PBEsol on HSE06 geometries predicts that F on O's site next to In on Hf's site in monoclinic HfO2 (P21/c) (charge +1, spin 1/2, on the O site with 3 Hf at a mean 2.08 Å, about C1 symmetry, nucleus: Hf with 7 O at 2.04 to 2.26 Å, 2.26 Å from the atom with the most spin) (remark: the isotropic part lacks core polarization) has a Hf-177 isotropic HFCC of -10.4 MHz and an axial part (A∥ − A$_{iso}$)/2 of the ¹⁷⁷Hf hyperfine tensor of -0.33 MHz.
r2SCAN on HSE06 geometries gives a substitutional S impurity at the O site (S$_{O}$) in ordered Hf$_{0.5}$Zr$_{0.5}$O$_{2}$ (Pc, no. 7) (polar orthorhombic phase, Hf and Zr in alternate (001) planes, charge +3, spin 1/2, on the O site with 2 Hf and 1 Zr at a mean 2.11 Å, about C1 symmetry, nucleus: Hf with 6 O at 1.97 to 2.31 Å and 1 S at 2.51 Å, 2.51 Å from the atom with the most spin) (remark: this charge is never the stable one; the isotropic part lacks core polarization) a Hf-177 isotropic HFCC of 91.0 MHz and an axial part (A∥ − A$_{iso}$)/2 of the ¹⁷⁷Hf hyperfine tensor of 13.6 MHz.